DFT results

Compound & Space group & System & Method & Remark & Result \\
\hline
AgInS2 (silver indium sulfide) & R-3m, no. 166 & - & GGA-PBEsol & doubtful: the average over energy may be far from the value at the Fermi level itself, and can even change the other way & average DOS within approximately ±0.4 eV of the Fermi level 0.243 states/eV per atom \\
W2FeMnP4 & P-6m2, no. 187 & 2/2 SL & TASK & - & average DOS within approximately ±0.4 eV of the Fermi level 0.427 states/eV per atom; spin polarization ratio near the Fermi energy -40.02 %; maximum local spin moment 2.762 μ_B \\
IrRuO4 & P21/c & 1 + 1 superlattice & revTPSS & - & average DOS within approximately ±0.4 eV of the Fermi level 0.564 states/eV per atom \\
Pd3Co4Fe & I4/mmm, no. 139 & - & GGA-PBEsol & doubtful & average DOS within approximately ±0.4 eV of the Fermi level 1.081 states/eV per atom; maximum local spin moment 2.754 μ_B \\
Pd2AlCu & P4/mmm & 1 + 1 superlattice & r²SCAN & - & average DOS within approximately ±0.4 eV of the Fermi level 0.208 states/eV per atom \\
Ti2HfTaC2N2 & Cm & 1 + 1 superlattice & r²SCAN & - & average DOS within approximately ±0.4 eV of the Fermi level 0.344 states/eV per atom \\
ordered Hf0.5Ti0.5V3 & P4mm, no. 99 & 1/1 SL & r2SCAN+D3(BJ) & - & average DOS within approximately ±0.4 eV of the Fermi level 1.505 states/eV per atom \\
ordered CaPd2Sn0.5Ge0.5Si & P4mm, no. 99 & 1/1 SL & LDA & - & average DOS within approximately ±0.4 eV of the Fermi level 0.514 states/eV per atom \\
RhCoBaAsP & C222, no. 21 & 1/1 SL & GGA-PBEsol & - & average DOS within approximately ±0.4 eV of the Fermi level 0.760 states/eV per atom \\
RhIrSi2 & Pmn2_1, no. 31 & 2/2 SL & SG4 & - & average DOS within approximately ±0.4 eV of the Fermi level 0.311 states/eV per atom \\
Sc4Mn2Fe2Si3Ge & Pm & 4 + 4 superlattice & HSEsol & - & average DOS within approximately ±0.4 eV of the Fermi level 0.381 states/eV per atom; spin polarization ratio near the Fermi energy -42.06 %; maximum local spin moment 3.996 μ_B \\
ordered Ta0.5Nb0.5Al3 & P4/nmm, no. 129 & 2/2 SL & r²SCAN & - & average DOS within approximately ±0.4 eV of the Fermi level 0.145 states/eV per atom \\